Calculated properties

LAK predicts that Sr3Al2S6 in I4/mmm, no. 139 has an electron band mass of 0.43 m0.